gas-phase dissociative electron attachment e⁻ + MoO(Me-amd)2 → Mo(Me-amd)2 + O⁻, Me-amd: N,N'-dimethylacetamidinato by PBE0-D3(BJ)//ωB97X-D3(BJ) (remark: not checked against measurements) → thermodynamic energy threshold E_thr at 0 K 5.37 eV
sapphire (aluminum oxide), Ge_{Al}-V_{Al} complex, charge 0, spin 1, about C1 symmetry, nucleus: O with 3 Al at 1.77 to 1.85 Å, 3.11 Å from the atom with the most spin by DD-PBE0 on HSE06 geometries (remark: the ground state is unsure) → Fermi contact hyperfine coupling a_iso of ¹⁷O -4.66 MHz, anisotropic part b of the ¹⁷O hyperfine interaction (A∥ = a_iso + 2b) -3.00 MHz, ¹⁷O quadrupolar coupling constant CQ -2.00 MHz, net unpaired spin inside the atomic Voronoi polyhedron 0.034 electrons
fluorine-doped silicate glass (SiOF) with 7 at% F (Si36F8O68 supercell), reaction Si-O + HF → Si-F + H-O of one molecule with one Si-O bond, one bond chosen for product stability, 1.63 Å long, coordination 4 O at the attacked Si and 2 Si at the leaving O, angle at that O 123° by r2SCAN on r2SCAN+rVV10 geometries (remark: barely checked against measurements; the glass is a bond-switching model; probably about 0.2 eV too low, to judge by coupled cluster on molecules) → transition-state energy relative to the gas-phase molecule and pristine glass 0.87 eV, ETS − E(lowest state of the molecule beside the bond) 1.16 eV
rutile stannic oxide (space group P4_2/mnm, no. 136), N_{O}-V_{O} complex, defect charge +2, electron spin 1/2, point symmetry close to C_2v by HSE06 hybrid DFT → total spin population on the N atoms 0.94 electrons, total spin population on the O atoms 0.09 electrons, total spin population on the Sn atoms -0.03 electrons
Ca3Ag8 (space group Im-3m, no. 229), r2SCAN-relaxed structure by LAK → G/A (ballistic) across (001) 0.377 ×10¹⁵ S/m², G/A (ballistic) across (110) 0.383 ×10¹⁵ S/m², G/A (ballistic) across (111) 0.387 ×10¹⁵ S/m²
reaction Ni(EtCp)2* → Ni(cyclo[C(CHCH3)CHCHCHCH])(EtCp)* + H* on Ni-terminated δ-Ni2Si(100) (axes b < a < c) by rev-vdW-DF2 → stretched C-H bond length in the TS geometry (bond breaking) 1.54 Å, imaginary frequency of the transition state (magnitude, rigid slab) 739 cm⁻¹, net Bader charge of the adsorbate at the transition state -0.02 e, ZPE difference between transition state and initial state -0.12 eV
N at the coincidence-site-lattice interface Ir(111)/bcc Ta(110), interfacial solute density of one atom per 0.77 nm², 6:5 surface cells in coincidence at 19.5°, tantalum layer strained by 0.8% and -1.3% by GGA-PBEsol (remark: the same calculation in r2SCAN missed its lab check; an idealized interface, with no sites tried inside the Ta; the conductor would break within itself first) → Rice-Wang change in work of separation per solute atom, solute on the Ta fracture surface (negative if embrittling) -1.03 eV
monoclinic zirconium dioxide (space group P2_1/c, no. 14), point defect Pb_{Zr}, lowest-energy configuration for each charge state by HSE06 hybrid DFT (remark: not checked against measurements) → V_rel (q = +1, EF = VBM) 5.0 Å3, Ω_rel for q = +1 with EF at the conduction-band minimum 4.4 Å3
gaseous RhBr2⁻, triplet, anion of: rhodium dibromide by r2SCAN-D4//ωB97X-D3(BJ) (remark: the singlet is spin-contaminated, so the true gap is probably about twice this) → S–T gap E_singlet − E_triplet (without ZPVE) 0.52 eV
amorphous In-Ga-Zn oxide (In:Ga:Zn = 5:1:6), O atom (bonded to 2 In and 2 Zn; 3.58 Å from the defect) at an O vacancy holding two H (charge +2; as one H on metal and a hydroxyl; the missing O was bonded to 2 In and 1 Ga; nearest metals Ga at 1.7 Å, In at 2.1 Å, Zn at 3.2 Å, In at 3.3 Å and Zn at 3.4 Å) by HSE06 on r2SCAN geometries (remark: such values missed their lab check; a learned potential made the glass) → electric quadrupole coupling constant C_Q of the O-17 nucleus 5.43 MHz
OH⁻ formation from gaseous IrO(OH)2 by electron-induced ion-pair dissociation, leaving IrO(OH)⁺ by CCSD(T)//ωB97X-D3(BJ) (remark: not checked against measurements) → thermodynamic energy threshold E_thr at 0 K 10.72 eV
the aqueous reaction HF + Ge(SiH3)(OSiH3)3 → GeF(OSiH3)3 + SiH4, undissociated molecules at 1 mol/L in pure water, no explicit solvent by r2SCAN-D4/SMD//B3LYP-D4 (remark: checked against only a few measurements; the continuum hydrates HF too weakly) → Gibbs free energy of reaction at 25 °C -38.6 kJ mol⁻¹